Computed values

HISS run on near-interfacial O_i defect in an a-Al2O3/a-In3GaZn2O8 stack, 2.6 Å into the amorphous In3GaZn2O8 from interface 2, bonded to 1 O + 1 Zn at charge +1, bonded to 1 Ga + 1 In + 1 Zn at charge -2 (remark: one site in one model; not converged with the cell's size; the same calculation in HSE06 missed its lab check) finished: (+1/0) charge transition level above the VBM of amorphous In3GaZn2O8 = 1.49 eV
TASK run on interstitial In near the interface of amorphous HfO2 on amorphous In3GaZn2O8, 5.3 Å into the amorphous HfO2 from interface 1, bonded to 6 O at charge +3, bonded to 1 Hf + 4 O at charge +1 (remark: one site in one model; one charge is only metastable; includes a wider rearrangement of the stack; the defect moves or rebonds away from this site; not converged with the cell's size; its depth differs with its charge; the same calculation in HSE06 missed its lab check) finished: (+3/+2) charge transition level above the VBM of amorphous In3GaZn2O8 = 2.28 eV